Simulation summary

formula  space group  case  functional  remark  result
zinc-blende GeSi  F-43m  Ta on Si's site  the study of a defect in HSE06 (with r²SCAN's lattice and size correction)  -  HSE06 defect acceptor level above the VBM 0.80 eV; HSE06 depth of the defect's deepest level from the nearer band edge 0.46 eV; HSE06 depth of the Ta donor level below the CBM 0.64 eV
Rb2CuVS4  Fddd  -  r2SCAN  -  mass density 3.19 g/cc; energy relative to competing phases -24 meV/atom; crystal binding energy relative to isolated atoms 3.95 eV atom⁻¹
γ-TaON  -  lithium interstitial  r²SCAN, against HSE06's band edges  -  acceptor ionization energy 3.36 eV
Cu2InS3  Fdd2  -  r2SCAN  -  calculated energy band gap 0.00 eV
Nb3WMo(001)  No. 107  -  r2SCAN  -  r2SCAN E_ads(H2, molecular) -0.25 eV
CaCu2Al  No. 194  -  r2SCAN  -  mass density 4.20 g/cc; energy relative to competing phases -12 meV/atom; crystal binding energy relative to isolated atoms 3.65 eV atom⁻¹; density of states at the Fermi energy 0.39 per eV per atom
CdGa2Te3  No. 1  nonmagnetic calculation  r²SCAN+rVV10  -  average volume per atom 32.9 A^3/atom
ZrBe8Sn7As12P4(101)  No. 1  -  r2SCAN  may be polar  surface energy γ 0.94 J m-2
LaNb7O12  No. 14  copper interstitial  the study of a defect (r²SCAN, against HSE06's band edges)  -  defect formation energy (DFE) with E_F at the center of the band gap, under defect-favoring growth conditions 2.33 eV; ΔE_f of the interstitial (E_F at mid-gap, μ of the pure element) 2.33 eV
Hf4SnN3  P63/mmc  -  r2SCAN  -  shear modulus G 111 GPa; elastic modulus 282 GPa
CaLa2Bi2(310)  No. 127  -  r²SCAN+rVV10  -  surface energy γ 0.94 J m-2
MnSiF6  No. 148  -  r²SCAN+U  -  elongation of the Wulff shape 1.08; Wulff shape flatness 1; percentage area of the main crystallographic form in the equilibrium habit 99 %; average surface energy of the equilibrium crystal shape 0.41 J m-2; formation energy of a 5 nm nanoparticle -3.239 eV atom⁻¹; Wadell sphericity of the Wulff polyhedron 0.808
Na3VO4  No. 121  -  r2SCAN  -  calculated energy band gap 4.33 eV
Ti2NbO6  No. 136  -  PBE0  -  calculated direct band gap 2.17 eV; mass density 4.81 g/cc; energy relative to competing phases 15 meV/atom
Bi4MnFe3O12  No. 1  -  HSE06  -  calculated energy band gap 2.64 eV
Os2NbGa(110)  No. 225  slab: large  RPBE  -  RPBE ΔE_ads(*F) -1.18 eV